Calculated properties

intermetallic FeCoNi₃ [No. 63]; WC; net magnetic moment 1.23 μB/atom
rubidium sodium manganese fluoride (Rb₂NaMnF₆) [No. 139]; r²SCAN+rVV10; net magnetic moment 0.40 μB/atom